First-principles data

La5Si2 (lanthanum silicide) (space group #15) by r2SCAN meta-GGA → ΔHf -0.5 eV atom⁻¹
Ag3Cr2TiSe6 (space group C2/m) by r2SCAN meta-GGA → ΔHf -0.6 eV atom⁻¹
intermetallic MoFe5 (space group #216) by r2SCAN meta-GGA → ΔHf 0.2 eV atom⁻¹
intermetallic Sr2PtIn6 (space group #164) by r2SCAN meta-GGA → ΔHf -0.5 eV atom⁻¹
intermetallic Mg6FeGa2 (space group #189) by r2SCAN meta-GGA → ΔHf 0.0 eV atom⁻¹
intermetallic YAu7Ga5 (space group #44) by r2SCAN meta-GGA → ΔHf -0.3 eV atom⁻¹
F7GeY (space group #4) by r2SCAN meta-GGA → ΔHf -3.5 eV atom⁻¹
intermetallic Ni15Zn4Al (space group #123) by r2SCAN meta-GGA → ΔHf -0.2 eV atom⁻¹
Cl8CsH2Te (space group #2) by r²SCAN+rVV10 → ΔHf -1.0 eV atom⁻¹
LiTlCdSe3 (space group Cm) by r²SCAN+rVV10 → ΔHf -0.7 eV atom⁻¹
AgCuF3 (space group P21/c) by r2SCAN meta-GGA → ΔHf -1.6 eV atom⁻¹
BiGe2Sc6Se3 (space group #12) by r2SCAN meta-GGA → ΔHf -1.4 eV atom⁻¹
intermetallic ScMn3Pt4 (space group #51) by r2SCAN meta-GGA → ΔHf -0.9 eV atom⁻¹
Rb2Au2ZrTe4 (space group C222) by r²SCAN+rVV10 → ΔHf -0.9 eV atom⁻¹
ZrMoC2 (zirconium molybdenum carbide) (space group #166) by r2SCAN meta-GGA → ΔHf -0.5 eV atom⁻¹
intermetallic Ti5Mn4Rh (space group #123) by r2SCAN meta-GGA → ΔHf -0.3 eV atom⁻¹
FrSnP (francium tin phosphide) (space group #186) by r²SCAN+rVV10 → ΔHf -0.4 eV atom⁻¹
Rh3Si2 (rhodium silicide) (space group #164) by r2SCAN meta-GGA → ΔHf -0.9 eV atom⁻¹
intermetallic YScRh (space group #62) by r2SCAN meta-GGA → ΔHf -0.7 eV atom⁻¹
NaClO4·2H2O (space group P-1) by r²SCAN+rVV10 → ΔHf -0.9 eV atom⁻¹
BaRhIn (space group C2/m) by r2SCAN meta-GGA → ΔHf -0.5 eV atom⁻¹
TlCaLaCl6 (thallium calcium lanthanum chloride) (space group #163) by r²SCAN+rVV10 → ΔHf -2.4 eV atom⁻¹
Sc2Hf2Rh3 (space group R-3m) by r2SCAN meta-GGA → ΔHf -0.9 eV atom⁻¹
Rb2CdCr2O8·2H2O (space group #2) by r2SCAN meta-GGA → ΔHf -1.7 eV atom⁻¹
As3CSc8Se4 (space group #166) by r2SCAN meta-GGA → ΔHf -1.6 eV atom⁻¹
intermetallic RhCu7 (space group #225) by r2SCAN meta-GGA → ΔHf 0.0 eV atom⁻¹
Na2SrOsO6 (space group P21/c) by r2SCAN meta-GGA → ΔHf -1.8 eV atom⁻¹
C5H9Br3O2 (space group #11) by r²SCAN+rVV10 → ΔHf -0.2 eV atom⁻¹
C10H8Cl4O6Pb (space group #15) by r²SCAN+rVV10 → ΔHf -0.5 eV atom⁻¹
intermetallic Sc5Rh4Ga (space group #123) by r2SCAN meta-GGA → ΔHf -1.0 eV atom⁻¹
BaCu3Pd4O12 (space group Im-3) by r²SCAN+U → ΔHf -0.9 eV atom⁻¹
Ni2ZnSi2 (nickel zinc silicide) (space group #164) by r2SCAN meta-GGA → ΔHf -0.4 eV atom⁻¹